* TiAl2 (Cmmm), (100) surface, 5.9 Å film: GGA-PBE (remark: doubtful: it includes the strain energy of another functional's geometry) surface energy per unit area 1.81 J m-2
* CoAl (P6̄m2): MEAM (force field) atomic volume 13.1 Å³ per atom
* Ge₂Si (Imma), (100) slab, H-passivated thin film, t = 7.9 Å: HSE06@PBE conduction band minimum below the vacuum level 2.98 eV
* CoNiB₂ (Pmn2₁), (100) slab, 5.9 Å thick film: GGA-PBEsol workfunction 5.34 eV